{"compound": "tetragonal Sc₂ON", "space_group": "I4₁/amd", "method": "PBEsol", "formation energy [eV per atom]": -2.67}
{"compound": "orthorhombic KOCN (potassium cyanate)", "space_group": "Pbcm", "method": "r²SCAN", "formation energy [eV per atom]": -1.08}
{"compound": "KP2N3F2", "space_group": "P-6", "method": "r²SCAN", "formation energy [eV per atom]": -1.40}
{"compound": "tetragonal Re₃BeAlSi₄", "space_group": "P4/nmm", "method": "r²SCAN", "formation energy [eV per atom]": -0.45}
{"compound": "Na2Ag2Sn", "space_group": "R-3m", "method": "r²SCAN", "formation energy [eV per atom]": -0.10}
{"compound": "hexagonal Ti₅ZnSb₃", "space_group": "P6₃/mcm", "method": "r²SCAN", "formation energy [eV per atom]": -0.58}
{"compound": "orthorhombic Ca₃Al₂Ge₂", "space_group": "Immm", "method": "r²SCAN", "formation energy [eV per atom]": -0.61}
{"compound": "trigonal KCeNi₂As₂", "space_group": "P3̄m1", "method": "r²SCAN", "formation energy [eV per atom]": -0.77}